Calculated properties

We ran DFT-r2SCAN on TaWMo₂Co₁₂ [P6̄m2] (-2% (0001) biaxial strain) and found that its ε_⊥ (normal to the (0001) plane) is 1.675 %.
When Mg₂ScPd₃ [P4/mmm] is calculated with PET-OMat-S (machine-learned potential) (remark: without LO-TO splitting), the ω_max(Γ) is 289 cm^-1.
We ran PET-OMAD-S+D3(BJ) (machine-learned potential) on TiSnPtS6 [R3] (remark: doubtful: it relaxed to a cell whose proportions differ from the given one's by over 8%) and found that its lowest optical-branch frequency at the BZ center (negative for an imaginary mode) is -57.36 cm^-1.
When Pb₂CoVO₆ [Fm3̄m] (same cell size and shape as Pb₂CoNbO₆) is calculated with DFT-r2SCAN (remark: doubtful: the cells may be in different spin or electronic states, so their differences needn't come from the stated change), the nearest-neighbor distance averaged over all atoms is 2.084 Å.
We ran rVV10 on C₇H₄F₂Se [P2₁/m] (remark: without LO-TO splitting) and found that its ω_max(Γ) is 3112 cm^-1.
We ran SevenNet-l3i5 (machine-learned potential) on Y3SiN [Pm-3m] and found that its bulk modulus is 72 GPa.
When VRh [Pmma] (same cell size and shape as NbRh) is calculated with PBEsol+SOC, the DOS within ~0.2 eV of E_F is 1.369 states/eV per atom, the maximum local spin moment is 0.783 μB and the largest absolute orbital contribution to an atom's magnetic moment is 0.010 μB.
We ran DFT-HSE06 on CoIr₂Pd₃ [R32] (remark: doubtful: the cell isn't fully relaxed) and found that its average volume per atom is 14.4 Å^3/atom.
We ran DFT-PBEsol on NbTa₂Fe₃ [P4/mmm] and found that its E_f is -0.15 eV atom⁻¹.
We ran rev-vdW-DF2 on WMo₂Se₂Te₄ [P3m1] and found that its average volume per atom is 24.4 Å^3/atom.
We ran MACE-MPA-0 (machine-learned potential) on ordered Ba₀.₅Sr₀.₅In [R3m] and found that its lowest optical-branch frequency at the BZ center (negative for an imaginary mode) is 70.57 cm^-1.
When NiSiP₂ [Ima2] is calculated with BEEF-vdW (remark: doubtful: it includes the strain energy of another functional's geometry), the total energy with respect to the P4̄m2-ordered phase is 40.56 meV/atom.
We ran DFT-PBEsol on CoNiAs [F4̄3m] and found that its DOS within ~0.2 eV of E_F is 0.783 states/eV per atom, its mean carrier speed at the Fermi energy is 3.156 10⁵ m/s and its E − E(P6̄2m) is 10.64 meV/atom.
We ran DFT-PBEsol on Ag₃Sn₂Sb [P4/mmm] and found that its DOS within ~0.2 eV of E_F is 0.374 states/eV per atom.
When ordered ScSe₀.₂Te₀.₈ [R3̄m] is calculated with DFT-r2SCAN, the average volume per atom is 24.5 Å^3/atom.
When FeCo₂Pd [P4/mmm] is calculated with MACE-MPA-0 (machine-learned potential), the E_f is 0.04 eV atom⁻¹.